DFT results

Crystal  Symmetry  Case  Theory  Remark  Formation energy [eV]
tetragonal Pd4CuAl3  P4/mmm  neutral Al monovacancy (14-fold site), 32-atom supercell, referenced to the pure elements  PET-OMat-S (machine-learned potential)  -  1.89
rhombohedral InAl4P4As  R3m  neutral As monovacancy, 40-atom supercell, referenced to the pure elements  SevenNet-l3i5 (machine-learned potential)  -  3.78
triclinic In2PSb  P1  neutral P monovacancy (site 1 of 2), 36-atom supercell, referenced to the pure elements  PBEsol  doubtful  1.66
Y3Cu2In3  P31m  neutral In-on-Cu antisite, 24-atom cell, from the pure elements  r2SCAN  -  0.00